[TM] BiScO3 (001) surface [P2_1/c], 7.5 Å film: ionization potential (IP) = 5.7 eV
[HSE06] La2YScO6 [P21/c], (010) surface, 11.8 Å film: ionization potential (IP) = 6.3 eV
[HSE06] InK3Br4 (100) surface [I4/mmm], 13.1 Å film: ionization potential (IP) = 5.1 eV
[MS-B86bl] ZnCaSi (11-20) surface [P6_3/mmc], 10.4 Å film: ionization potential (IP) = 3.9 eV
[PBEsol] Cs2ScAgF6 [Fm-3m], (110) surface, 9.5 Å film: ionization potential (IP) = 6.0 eV
[v2-sregTM] AsP [P3m1], 2D form, 2 layers (remark: doubtful): ionization potential (IP) = 5.9 eV
[PBEsol] CsTl4I5 [Immm], (001) surface, 12.5 Å film: ionization potential (IP) = 5.2 eV
[LDA] ZnBr2 (110) surface [I-42d], 6.1 Å film: ionization potential (IP) = 7.0 eV